First-principles data

Compound & Space group & Theory & Remark & Bulk modulus divided by modulus of rigidity & Longitudinal elastic wave velocity (v$_{l}$) [km s⁻¹] & S-wave velocity V$_{S}$ [km s⁻¹] & Debye velocity [km s⁻¹] & T$_{Debye}$ [K] & κ$_{ph}$,min [W/m-K] \\
\hline
RuBrF3 & Cmmm & r2SCAN+rVV10 & - & 1.52 & 2.96 & 1.75 & 1.94 & 227 & 0.55 \\
MgAl$_{2}$Te$_{3}$Se & P1 & r2SCAN+rVV10 & - & 1.87 & 3.69 & 2.06 & 2.29 & 219 & 0.45 \\
Ga$_{2}$(SeO$_{3}$)$_{3}$ (gallium selenite) & P6$_{3}$/m & r²SCAN & - & 2.15 & 4.84 & 2.59 & 2.90 & 331 & 0.82 \\
Zr$_{2}$B & Cmcm & r²SCAN & metallic, and in good metals electrons carry most of the heat & 1.57 & 5.96 & 3.50 & 3.88 & 451 & 1.1 \\
SbTeSe & C2/m & r2SCAN+rVV10 & - & 1.96 & 2.71 & 1.50 & 1.67 & 159 & 0.33 \\
Y$_{3}$PdPt$_{2}$InSn$_{2}$ & Amm2 & r²SCAN & metallic, and in good metals electrons carry most of the heat & 2.31 & 4.28 & 2.24 & 2.51 & 268 & 0.63 \\
BaSrAuSi$_{3}$ & Fmmm & r²SCAN & metallic, and in good metals electrons carry most of the heat & 1.40 & 4.77 & 2.89 & 3.19 & 325 & 0.69 \\
Ba$_{10}$Sb$_{4}$O$_{3}$ & I4/mmm & r2SCAN+rVV10 & metallic, and in good metals electrons carry most of the heat & 1.87 & 3.57 & 2.00 & 2.22 & 206 & 0.41 \\